{"formula": "ZnCr2GeO6", "sg": "R3", "xc": "r²SCAN+U", "effective DOS N_v (T = 300 K) [cm⁻³]": 1.1e+21, "ΔE to next VB (same spin) [eV]": 0.02, "energy separation between the spin-up and spin-down valence-band maxima [eV]": 1.05}
{"formula": "monoclinic La2MnTiO6", "sg": "P21/c", "xc": "r²SCAN+U", "second-order elastic constant C11 [GPa]": 270, "second-order elastic constant C12 [GPa]": 121, "second-order elastic constant C13 [GPa]": 121, "second-order elastic constant C22 [GPa]": 217, "second-order elastic constant C23 [GPa]": 111, "second-order elastic constant C33 [GPa]": 249}
{"formula": "γ-lithium phosphate", "xc": "r2SCAN", "principal component of the electric field gradient at the phosphorus site [×10²¹ V/m²]": 0.157, "asymmetry parameter of the electric field gradient at P": 0.89}
{"formula": "monoclinic PdPtIn", "sg": "P21/m", "xc": "r2SCAN", "number of 4d electrons per palladium atom in filled states": 9.4, "occupied Pd 4d band center relative to the Fermi level [eV]": -2.73, "number of 5d electrons per platinum atom in filled states": 9.1, "occupied Pt 5d band center relative to the Fermi level [eV]": -2.97, "number of 5s electrons per indium atom in filled states": 1.0, "occupied In 5s band center relative to the Fermi level [eV]": -6.77}
{"formula": "monoclinic manganese(III) phosphate", "sg": "C2/c", "xc": "r²SCAN+U", "depth of the opposite-spin VBM below the overall VBM [eV]": 0.56, "opposite-spin conduction band edge above the CBM [eV]": 1.90}
{"formula": "monoclinic KCuMnTe3", "sg": "P21/m", "xc": "r²SCAN+rVV10", "magnetisation μ_0M [T]": 0.23, "spin polarization ratio at the Fermi level [%]": 66}
{"formula": "tetragonal La5RuIn", "sg": "P4/mmm", "xc": "r2SCAN", "hyperbolic bandwidth [eV]": 0.00, "average interband dielectric loss factor ε″ over the 800–2500 nm band": 45}
{"formula": "tetragonal Sc2FeGa", "sg": "P4/mmm", "xc": "r2SCAN", "cell volume per atom [Å³ per atom]": 17.7}
{"formula": "orthorhombic KBi3O4Cl2", "sg": "Amm2", "xc": "r2SCAN", "unsigned quadrupole coupling constant (QCC) of O [MHz]": 4.78, "highest pure quadrupole resonance frequency of oxygen [MHz]": 1.42}
{"formula": "tetragonal ordered Mg0.2Cd0.8O", "sg": "I-4", "xc": "HSE06", "theoretical smallest direct gap [eV]": 1.63, "theoretical E_g (with SOC) [eV]": 1.61}
{"formula": "trigonal Ta3SeBr7", "sg": "P3m1", "xc": "r²SCAN+rVV10", "principal component of the electric field gradient at the tantalum site [×10²¹ V/m²]": -19.7, "asymmetry parameter of the electric field gradient at Ta": 0.08, "unsigned quadrupole coupling constant (QCC) of Ta [MHz]": 1511, "highest pure quadrupole resonance frequency of tantalum [MHz]": 324, "principal component of the electric field gradient at the selenium site [×10²¹ V/m²]": 0.42, "asymmetry parameter of the electric field gradient at Se": 0.00}
{"formula": "rhombohedral Mg2GaCr3S8", "sg": "R-3m", "xc": "r2SCAN", "cell volume per atom [Å³ per atom]": 19.0}